Simulation summary

Crystal  Case  Theory  Magnetic moment [μB/atom]
Mn2VSbTe5  sheet, +2% biaxial strain in its plane  PBEsol  1.28